* gas-phase dissociative electron attachment e⁻ + Zr(NHtBu)(OMe)3 → Zr(OMe)3⁻ + NHtBu: PBE0-D3(BJ)//ωB97X-D3(BJ) (remark: not checked against measurements) thermodynamic energy threshold E_thr at 0 K 3.66 eV
* gas-phase dissociative ionization e⁻ + Y(iPr)Cl2 → Y(iPr)Cl⁺ + Cl + 2 e⁻: CCSD(T)//ωB97X-D3(BJ) (remark: not checked against measurements) thermodynamic energy threshold E_thr at 0 K 11.04 eV